Computed values

We ran HSE06 on Ga5PAsSb3 (space group R3m, rhombohedral) and found that its heat of formation is -0.29 eV per atom.